According to PBE, AsMnRu (P-62m) has an energy of formation of -0.17 eV/atom. At the PBEsol level, ClCs2F5Pt (I4mm) shows an energy of formation of -2.04 eV/atom. According to PBE, ordered Al0.25Ga0.75Sb (P3m1) has an energy of formation of -0.15 eV/atom. According to revPBE+D3(BJ), Cs2GeI6Pb (P4/m) has an energy of formation of -1.42 eV/atom. At the LDA level, ordered Sb2Se1.5S0.5Te (Pm) shows an energy of formation of -0.26 eV/atom. According to MACE-MPA-0+D3(BJ) (machine-learned potential), a 2D form of Se6Sn2Zr has an energy of formation of -0.59 eV/atom. At the PBE level, Al4LaO12Y3 (Im-3m) shows an energy of formation of -3.23 eV/atom. According to r²SCAN, AlHg2Pd (Pm) (remark: doubtful: it includes the strain energy of another functional's geometry) has an energy of formation of -0.16 eV/atom. According to SevenNet-l3i5 (machine-learned potential), As3In2N8Sc3 (Pm) has an energy of formation of -0.41 eV/atom. According to PBEsol, half-Heusler BiCoZr has an energy of formation of -0.50 eV/atom. At the LDA level, InN6Sc4Y (Cmmm) shows an energy of formation of -1.84 eV/atom. According to LDA, Ga6In6S2Se9Te (P31m) (remark: doubtful: it includes the strain energy of another functional's geometry) has an energy of formation of -0.50 eV/atom. At the PET-OMAD-S (machine-learned potential) level, MoN2Nb (P-6m2) shows an energy of formation of -0.84 eV/atom. At the SevenNet-0 (machine-learned potential) level, rutile-type iridium oxide shows an energy of formation of -0.79 eV/atom. Experiment gives it a formation enthalpy of -249.4 kJ/mol. According to PBE+D3, alpha-PbO2-type silica (remark: doubtful: it includes the strain energy of another functional's geometry) has an energy of formation of -2.61 eV/atom. As measured, SiO2 (α) has a formation enthalpy of -910.86 kJ/mol (298 K). According to MACE-MPA-0 (machine-learned potential), Na3LiNb4N8 (R-3m) has an energy of formation of -0.80 eV/atom. According to optB88-vdW, MoReS4 (Pmma) has an energy of formation of -0.83 eV/atom. According to PET-OMAD-S (machine-learned potential), ordered InP0.5As0.5 (Cm) has an energy of formation of -0.19 eV/atom. At the LDA level, CGeSiSn (P3m1) (remark: doubtful: it includes the strain energy of another functional's geometry) shows an energy of formation of 0.40 eV/atom. At the r²SCAN level, a sheet of W2MoTe2S2Se2 shows an energy of formation of -0.56 eV/atom. At the AM05 level, monoclinic hafnium oxide (P21/c) (remark: doubtful: it includes the strain energy of another functional's geometry) shows an energy of formation of -3.53 eV/atom. Experimentally, it has a formation enthalpy of -1144.7 kJ/mol (monoclinic, 298 K). At the PET-MAD-S 1.6 (machine-learned potential) level, Cd2FH3 (Pn-3m) shows an energy of formation of -0.20 eV/atom. At the SevenNet-l3i5 (machine-learned potential) level, ordered Si0.75Ge2.25N4 (P1) shows an energy of formation of -0.34 eV/atom. At the PBEsol level, CCa2Si3 (R32) (remark: doubtful: it includes the strain energy of another functional's geometry) shows an energy of formation of -0.15 eV/atom.